Computed values

We ran GGA-PBE on rhombohedral ordered Ga0.5Al0.5Sb(11-20) surface (R3m, no. 160) (13.2 Å thin film) and found that its ionization potential is 4.65 eV.

We ran DFT-LDA on orthorhombic WCu(110) surface (Cmme, no. 67) (10.2 Å thin film) and found that its avg. NN distance rNN is 2.469 Å, its film thickness (nucleus to nucleus) is 8.593 Å and its minimum nearest-neighbour distance is 2.421 Å.

We ran LAK on rhombohedral Ti3Hf2C2N3 (R3m, no. 160) and found that its D(E) averaged from about 0.4 eV below to about 0.4 eV above EF is 0.283 states/eV per atom.

When Ge2CO2 (I-4m2) is calculated with LAK (remark: doubtful: differences from other cells or methods may come from unequal k-meshes, smearings or other settings), the mh* (harmonic average over directions) is 0.690 mₑ.

When Vac_O[0] (next to 1 Hf and 2 Si) in orthorhombic HfSiO4 (Cmmm, no. 65) (supercell of 24 atoms) is calculated with GGA-PBEsol, the mean outward displacement of first-shell atoms from the defect site is 0.319 Å and the largest displacement of a host atom is 0.350 Å.

We ran GGA-PBE on Se_Mg[0] in trigonal MgZn2S2Se (P3m1, no. 156) (biaxial ε∥ = +1.5%, (0001) plane in the ordered lattice's basis, cell size 24 atoms) and found that its mean outward displacement of first-shell atoms from the defect site is 0.128 Å and its largest displacement of a host atom is 0.169 Å.

When Nb4TaC3N2 (Amm2) is calculated with DFT-LDA, the computed energy gap is 0.00 eV.

When Si_Ge[0] in monoclinic ordered NiGe0.25Si0.75 (Pm, no. 6) (supercell of 32 atoms) is calculated with GGA-PBEsol, the D(E) averaged from about 0.4 eV below to about 0.4 eV above EF is 0.304 states/eV per atom.

We ran r2SCAN meta-GGA on Vac_N[0] (site 1 of 6) in monoclinic ordered In0.875Al0.125N (Cm, no. 8) (32-atom supercell, elemental reference states) and found that its formation energy E_f is 2.22 eV.

When tetragonal ordered Ge0.5Si0.5O2(100) surface (P-42_1m, no. 113) (6.5 Å thin film) is calculated with GGA-PBEsol (remark: doubtful: it includes the strain energy of another functional's geometry), the E_surf is 1.24 J/m².

When a sheet of PbAs2Se2Te2 (R-3m) (2 layers) is calculated with rVV10, the cleavage energy Ecl is 0.43 J/m².

When a neutral Hf-on-Li antisite in Li2HfF6 (P-31m) (27-atom cell, from the pure elements) is calculated with GGA-PBE, the formation energy E_f is 5.51 eV.

We ran GGA-PBEsol on a two-dimensional crystal of orthorhombic ordered W0.5Mo0.5Te2 (Pmma, no. 51) (thickness of 3 layers) and found that its CBM depth below vacuum is 3.91 eV.

We ran r2SCAN meta-GGA on the (11-20) surface of Nb2WCN2 (P3m1) (7.4 Å film) and found that its D(E) averaged from about 0.2 eV below to about 0.2 eV above EF is 0.500 states/eV per atom.

When tetragonal CuAgAl2S4 (I-4, no. 82) is calculated with PET-OMat-S (machine-learned potential), the θD from elastic constants is 328.6 K.

We ran PET-MAD-S 1.6 (machine-learned potential) on orthorhombic Co2NiSi6(100) surface (Immm, no. 71) (5.7 Å thin film) and found that its E_surf is 1.80 J/m².